Q: What does r2SCAN+rVV10 give for the band of the antisymmetric deformation of SnH3 bonded to Ge (2 modes per cell) at the reacting site after the step SnH4(g) → SnH3* + H* (at the two atoms of one dimer (bare Ge and bare Ge)) on H/Si(001)-(2×1) (fully covered apart from the reacting sites) (2.4 nm² cell) (remark: the product may have lower forms)?
A: The harmonic frequency ω of the band's lowest-frequency mode is 714 1/cm and the ω_harm (highest mode of the band) is 718 1/cm.

Q: What does PBEsol + Boltzmann transport give for Co/Si-terminated B20 CoSi(100) with a flat, clean surface (cut with its top layer 1.32 Å above the next (Co/Si) layer, primitive surface cell) (remark: the same calculation in r2SCAN missed its lab check on pure metals; leaves out conduction by topological surface states)?
A: The diffuse scattering fraction 1 - p (0 for specular scattering) is 0.185, the excess resistivity × film thickness per surface, thick-film limit, mean over current directions is 32.92 μΩ cm nm, the surface-scattering resistivity × thickness per surface of a thick film, for transport along the more conductive of two perpendicular surface axes is 32.37 μΩ cm nm, the additional resistivity × thickness (Δρ·t) due to one surface of a thick film, with current flowing along the higher-resistance of two perpendicular surface axes is 33.47 μΩ cm nm, the unrelaxed 1 − p, with p the Fuchs specularity parameter (0 for specular reflection) is 0.183 and the slope of film resistivity versus inverse thickness per surface, thick-film limit, if surface scattering were fully diffuse is 178.37 μΩ cm nm.

Task: estimate the r2SCAN+rVV10 result for an isolated Cu adatom on Cu(111) with 0.25 ML of Zr substituted into the surface layer (remark: the added element's arrangement is assumed).
Answer: d_min(adatom–Cu) at the saddle point of the lowest-energy hopping path 2.27 Å, z_TS − z_top(clean) for the lowest-barrier hop 1.51 Å, Bader charge at the saddle point of the lowest-barrier hop -0.40 e and magnitude of the adatom's Hirshfeld spin moment at the transition state of the lowest-barrier hop 0.00 Bohr magnetons

Task: estimate the r²SCAN result for Mo_Al in Al3Ti (I4/mmm) (the lowest of the inequivalent sites, rich limits set by the pure elements or spontaneous vacancies, ignoring other compounds) (remark: not checked against measurements).
Answer: defect formation energy of dissolved Mo, Ti-rich chemical potentials, bulk Mo reference 0.34 eV and defect formation energy of dissolved Mo, Al-rich chemical potentials, bulk Mo reference 0.92 eV

Task: estimate the ωB97M-V//r2SCAN+rVV10 result for CoCp2 adsorbed on amorphous Si3N4 with 4.3 NH2 and 4.3 NH per nm² (coverage 0.86 per nm², intact) (remark: not checked against measurements; one small patch, and a learned potential made the glass; the surface is metastable, as it has a lower form).
Answer: adsorption energy E_ads (negative = exothermic) -0.80 eV

Q: What does ωB97M(2)//PBE0-D3(BJ) give for the gas-phase reaction PCl2(NH2) → PCl2 + NH2 (remark: not checked against measurements)?
A: The enthalpy of bond dissociation at 298 K is 345.5 kJ/mol.

Q: What does r2SCAN on r2SCAN+rVV10 geometries give for the reaction Si-N + H2S → Si-SH + H-N of one molecule with one Si-N bond in a-SiN:H with 20 at.% H (Si44N62H26 model) (at one 1.79 Å bond picked for a low transition state, for a low product and as typical, with the attacked Si bonded to 1 H and 3 N, and the leaving N to 1 H and 2 Si at angles of 109° and 136° to the bond) (remark: not checked against measurements; the glass is a bond-switching model; includes a lasting rearrangement of the glass)?
A: The reactant complex energy with respect to the isolated molecule and the empty glass is 0.37 eV.

Task: estimate the transition-state theory with Eckart tunneling on ωB97M-V//ωB97X-D3(BJ) result for the gas-phase reaction Ru(EtCp)(dmpd) + C6H5OH → Ru(OC6H5)(dmpd) + EtCpH (second reactant: a molecular model of a phenolic hydroxyl; surface modeled: an oxidised carbon mask, or a resist; EtCpH: 1-ethylcyclopentadiene, dmpd: 2,4-dimethylpentadienyl) (remark: not checked against measurements).
Answer: log₁₀ of the rate coefficient in cm³ molecule⁻¹ s⁻¹ at 100 °C in the high-pressure limit -38.0, log₁₀ of the rate coefficient in cm³ molecule⁻¹ s⁻¹ at 200 °C in the high-pressure limit -33.4, log₁₀ of the rate coefficient in cm³ molecule⁻¹ s⁻¹ at 300 °C in the high-pressure limit -30.5 and log₁₀ of the rate coefficient in cm³ molecule⁻¹ s⁻¹ at 400 °C in the high-pressure limit -28.4

Q: What does HISS + transition-state theory with r2SCAN prefactors give for a single H2 molecule in an interstitial position in amorphous 2:1 In-Zn oxide (mean over sites beside voids) (remark: a learned potential made the glass; not checked against measurements; only 4 of 8 sites gave a value)?
A: The log10 of the lowest-barrier hop's rate per second (charge 0, from one H on metal and a hydroxyl to H2, at 100 °C) is 3.7, the log10 of the lowest-barrier hop's rate per second (charge 0, from one H on metal and a hydroxyl to H2, at 250 °C) is 6.4 and the log10 of the lowest-barrier hop's rate per second (charge 0, from one H on metal and a hydroxyl to H2, at 400 °C) is 7.9.

Task: estimate the PBEsol on r2SCAN+rVV10 geometries result for Ca-substituted anatase TiO2 with 1 Ca on the Ti sublattice and 1 vacancy on the O sublattice per 12 f.u. (lowest arrangement found, stress-free, space group Cm, the ideal anatase cell's axes a ≤ b) (remark: this method missed its lab check).
Answer: optical relative permittivity parallel to a 5.91, electronic dielectric constant ε_∞ along b 6.19 and optical-frequency dielectric constant for E ∥ c 5.78

Q: What does vdW-DF2 give for the NH2 adsorption complex on clean Ru(0001) (coverage 0.99 per nm², intact) (remark: the same calculation in r2SCAN+rVV10 missed its lab check)?
A: The adsorption energy E_ads (negative = exothermic) is -2.73 eV.

Q: What does HSE06 + one-dimensional multiphonon theory give for N on O's site in monoclinic HfO2 (P21/c) (on the O site with 3 Hf neighbours at a mean 2.08 Å, net spin 1 μB at charge +2 and 0 μB at charge +1, in a metastable form at charge +1) (remark: it has rearranged away from the named sites; one charge is never the lowest (negative U); the host also self-traps holes; from an extrapolated curve; other routes probably dominate; depends on where the coupling is taken; such values missed their lab check badly, and real capture can be far faster)?
A: The hole trapping cross-section at 300 K, direct multiphonon mechanism, trap charge +1 before capture is 6.9e-19 cm², the hole trapping cross-section at 150 K, direct multiphonon mechanism, trap charge +1 before capture is 8.4e-20 cm², the hole trapping cross-section at 450 K, direct multiphonon mechanism, trap charge +1 before capture is 1.7e-18 cm², the nonradiative hole capture coefficient at 300 K, direct multiphonon emission, for a centre initially in charge state +1 is 4.6e-12 cm³/s and the local Arrhenius activation energy of the cross-section for capturing a hole at charge +1, near 300 K is 0.07 eV.

Q: What does r2SCAN-D4//ωB97X-D3(BJ) give for the gas-phase dissociative ionization e⁻ + GeCl2(OMe) → GeCl(OMe) + Cl⁺ + 2 e⁻ (remark: not checked against measurements)?
A: The thermochemical reaction threshold ΔE(0 K) is 15.07 eV.

Q: What does r²SCAN give for P_B in Al7BN8 (Cm) (an ordered alloy) (remark: this charge state isn't settled)?
A: The closest phosphorus–nitrogen distance, charge state -4 is 1.86 Å and the P displacement from the ideal lattice site, charge state -4 is 0.68 Å.

Task: estimate the DD-PBE0 + transition-state theory with r2SCAN prefactors result for interstitial H in a non-crystalline In-Ga-Zn mixed oxide (In:Ga:Zn = 3:1:1 by moles of metal) (mean over sites) (remark: a learned potential made the glass; not checked against measurements; only 6 of 32 sites gave a value; a larger cell would probably lower r2SCAN's barrier at most sites).
Answer: log10 of the hop rate (s⁻¹) for the lowest-barrier jump of metal-bound H to form a hydroxyl, charge state -1, 100 °C 3.7, log10 of the hop rate (s⁻¹) for the lowest-barrier jump of metal-bound H to form a hydroxyl, charge state -1, 250 °C 6.4 and log10 of the hop rate (s⁻¹) for the lowest-barrier jump of metal-bound H to form a hydroxyl, charge state -1, 400 °C 8.0

Q: What does HSE06 give for H_i near the a-HfO2/a-InGaZn4O7 interface (5.8 Å into the amorphous HfO2 from interface 2, bonded to 1 O at charge +1, bonded to 2 Hf at charge -1) (remark: one site in one model)?
A: The net spin moment, q = -1 is 0.00 Bohr magnetons, the nearest-neighbour distance of the H atom (H–Hf), q = -1 is 2.019 Å and the IAO charge of the H atom, charge state -1 is -0.32 e.

Q: What does r2SCAN+rVV10 give for 2-dimethylaminoethanol adsorbed on α-cristobalite SiO2(101) with 4.9 single silanols per nm² (coverage 0.61 per nm², intact)?
A: The d_min(H···N) for O-H···N hydrogen bonds donated by the surface is 1.52 Å, the maximum change in O–H bond length upon adsorption is 0.019 Å, the maximum change in C–O bond length upon adsorption is 0.016 Å and the maximum change in C–N bond length upon adsorption is 0.013 Å.

Task: estimate the ωB97M-V//ωB97X-D3(BJ) result for gaseous PtS2 (name: platinum disulfide) (remark: not checked against measurements; spin-contaminated).
Answer: VIE 9.65 eV, vertical first electron affinity 3.14 eV, adiabatic electron affinity (AEA) 3.17 eV and E(neutral) − E(anion) at the anion's equilibrium geometry 3.28 eV

Q: What does r2SCAN on HSE06 geometries give for Mg on Ga's site next to interstitial H in beta-Ga2O3 (C2/m) (charge +1, spin 1/2, on the Ga site with 6 O at a mean 2.00 Å, about C1 symmetry, nucleus: H with 1 O at 0.98 Å, part of the defect, 3.62 Å from the atom with the most spin)?
A: The isotropic hyperfine constant a of the ¹H nucleus is -0.01 MHz, the electron–nuclear dipolar coupling A_dip of ¹H (A∥ = A_iso + 2A_dip) is 1.20 MHz and the atomic spin population (Voronoi partitioning) is 0.000 electrons.

Task: estimate the PBE0-D3(BJ)//ωB97X-D3(BJ) result for the gas-phase electron-impact dissociative ionization Ge(NH2)3 + e⁻ → NH2⁺ + Ge(NH2)2 + 2e⁻ (remark: not checked against measurements).
Answer: thermochemical reaction threshold ΔE(0 K) 12.59 eV

Task: estimate the r2SCAN with HSE06 band edges result for Nb_Y in C-type Y2O3 (on the 8a site with 6 O neighbours at a mean 2.28 Å) (remark: such peaks were too low in GaN).
Answer: E_em (radiative h⁺ capture, initial charge +1) 2.63 eV

Task: estimate the r²SCAN result for tetragonal P42/nmc Hf0.5Zr0.5O2 with Zn substituting 3.12% of the cation sites and charge-compensating vacancies on 1.56% of the O sites (clamped to the polar phase's (001) plane at -2% biaxial strain, in its own lowest orientation, one quasi-random Zr16Hf15ZnO63 cell) (remark: the same calculation in r2SCAN+rVV10 missed its lab check; the tetragonal cell is distorted, and is tetragonal only on average; functionals disagree widely).
Answer: mean static relative permittivity at constant strain 26.1, through-thickness static dielectric constant κ at constant strain, for a film with its fourfold axis along the normal 19.1, minimum principal value of the static relative permittivity tensor at fixed strain 19.0, intermediate principal component of the static permittivity tensor (clamped) 29.5 and largest eigenvalue of the static dielectric tensor at fixed strain 29.7

Task: estimate the LAK result for interstitial O in a TiN(001)/a-ZrO2/TiN(001) stack (3.2 Å inside the electrode from interface 1, 8.6×10¹³ per cm²) (remark: one site in one model).
Answer: Q_Bader(O) -1.16 e

Task: estimate the r2SCAN+rVV10 result for the (100) 180° domain wall in orthorhombic Pca21 ZrO2 (with the tetragonal pattern kept and the polar layers shifted by half a cell, at -1% biaxial strain across the polar axis) (remark: not checked against measurements).
Answer: wall energy 404.8 mJ/m², E_b for whole-wall migration by one step, oxygen staying within its cation tetrahedron 3.7 mJ/m², E_crit for rigid DW motion (0 K, O remaining in its cation tetrahedron) 0.31 MV/cm, ΔP across the domain wall with O confined to its cation tetrahedron 114.3 μC cm⁻² and excess thickness due to the domain wall -4 pm